Calculations on a neutral O-site vacancy (4-fold site) in monoclinic HfO₂ [P2₁/c] (supercell of 24 atoms, under hafnium-rich conditions) with PET-MAD-S 1.6 (machine-learned potential) yield an E_form of 1.58 eV.
With GGA-PBE, we obtain for Sn substituting for Sb (site 3 of 6) in Ga7AsSb6 [Cm] (1 in 18) (remark: doubtful) a mean density of states in a window of roughly ±0.4 eV centred on EF of 0.100 states/eV per atom.
With GGA-PBE, we obtain for Pb substituting for Pt in PtCu3 [Pm-3m] (25% Pb) a mean density of states in a window of roughly ±0.4 eV centred on EF of 0.271 states/eV per atom.
Calculations on trigonal HfSSe [P3m1] with HSE06@PBE yield a calculated Eg of 1.34 eV.
With PBE0@PBE, we obtain for the (100) surface of In2GaN3 [Cmc21] (5.2 Å film) a calculated Eg of 1.80 eV.
In experiments on Ti (P63/mmc), the work function is 4.33 eV (clean surface in vacuum). With r2SCAN meta-GGA, we obtain for an omega-Ti(112̄0) slab (11.4 Å thick) an E_vac − EF of 4.50 eV.
Calculations on Pt2Se2TeS [Pm] with PBE+D3(BJ) yield a mean density of states in a window of roughly ±0.4 eV centred on EF of 0.280 states/eV per atom and an enthalpy of mixing ΔH_mix from the P3m1 end members PtSeTe and PtSeS of 19.52 meV/atom.
In experiments on CdSe (wurtzite, P63mc), the electron affinity is 4.95 eV (300 K). With HSE06 hybrid DFT, we obtain for a cubic CdSe(110) slab [F4̄3m] (10.7 Å thick) an E_vac − E_CBM of 4.03 eV.
Calculations on a freestanding sheet of monoclinic WMoS₄ [Cm] (1 monolayer) with r2SCAN+D3(BJ) yield an ionization potential of 6.02 eV.
With PBE+D3(BJ), we obtain for a neutral S self-interstitial in trigonal SnPtS₂Se₂ [P3̄m1] (calculated in a cell of 24 atoms) a largest host-atom relaxation distance of 0.483 Å.
With DFT-LDA, we obtain for the (11-20) surface of CdHgTe2 [P3m1] (9.2 Å film) an E_vac − E_CBM of 4.30 eV.
With GGA-PBEsol, we obtain for a rhombohedral SnGe₃(112̄0) slab [R3m] (d_slab = 4.2 Å, hydrogen termination) an E_vac − E_CBM of 3.40 eV.
With WC, we obtain for tetragonal Al₄SbAs₂P [P4̄2m] a Γ-point frequency of the computational cell's topmost phonon branch of 391.5 cm⁻¹ and an enthalpy of mixing ΔH_mix from the P4̄3m end members Al₄As₃P and Al₄Sb₃P of 20.86 meV/atom.
With GGA-PBE, we obtain for a rhombohedral SnHfGe₂(112̄0) slab [R3m] (13.0 Å thick) (remark: doubtful: the cells may differ in a second way, such as a distortion that only some of them made, so their differences needn't come from the stated change) a mean density of states in a window of roughly ±0.2 eV centred on EF of 0.461 states/eV per atom.
With MACE-MPA-0 (machine-learned potential), we obtain for rhombohedral Y₄Hf₃SnO₁₄ [R3̄m] a Hill-averaged shear modulus GH of 98.24 GPa, a VRH-averaged elastic modulus E of 249.5 GPa, a second-order elastic constant C11 of 309.4 GPa, a second-order elastic constant C12 of 114.2 GPa, a second-order elastic constant C13 of 119.2 GPa and a second-order elastic constant C33 of 302.2 GPa.
Calculations on the (0001) surface of Ce2O3 [P-3m1] (17.8 Å film) with GGA-PBEsol yield an average nearest-neighbour interatomic distance of 2.356 Å, a film thickness measured between the outermost atomic centers of 16.11 Å and a shortest interatomic distance d_min of 2.290 Å.